Computed values

hydroxylated monoclinic HfO2(001), with 7.6 bridging OH per nm², surface O atom (bonded to H and 2 Hf, and to Ta of the adsorbate; 0.1 Å above the adsorbate-free surface's top heavy atom) beside the adsorbed product of the step O-H* + Ta(NtBu)(NEt2)3 → O-Ta(NtBu)(NEt2)2* + HNEt2, coverage 0.95 per nm² | r2SCAN+rVV10 (remark: the product may have lower forms) | bond length O-H: 0.96 Å | shortest bond length O-Hf: 2.17 Å | longest bond length O-Hf: 2.37 Å | bond length O-Ta (to the adsorbate): 2.17 Å
W4 cluster adsorbed on clean NiAl(110), lowest-energy flat-lying configuration | r2SCAN+rVV10 | shortest W-W distance within the cluster: 2.41 Å | shortest distance to a surface Ni atom: 2.50 Å | net Bader charge on the cluster: -1.16 e | net Hirshfeld spin moment on the cluster: 0.0 μB | adhesion energy against the free cluster frozen in this shape (positive if bound): 11.24 eV
single Cr atom adsorbed at the B step edge (triangular microfacet) of Rh(111) | transition-state theory on PBEsol (remark: the same calculation in r2SCAN+rVV10 missed its lab check on barriers; the search for paths was incomplete; a saddle lies slightly off the traced path) | rate per path of hopping on the terrace (25 °C): 2.5e+09 s⁻¹ | rate per path of hopping on the terrace (100 °C): 1e+10 s⁻¹ | rate per path of hopping on the terrace (250 °C): 5e+10 s⁻¹ | rate per path of hopping on the terrace (400 °C): 1.2e+11 s⁻¹
Al₂SbAs [P-4m2], germanium atom occupying an antimony lattice site, chemically ordered alloy, growth conditions giving the lowest formation energy, Δμ(Ge) = 0 eV, Δμ(Sb) = -0.48 eV with respect to elemental Ge and Sb | r2SCAN+rVV10 with HSE06 band edges (remark: not converged with the cell's size; not checked against measurements) | formation energy with Fermi level at valence band top (charge 0): 0.68 eV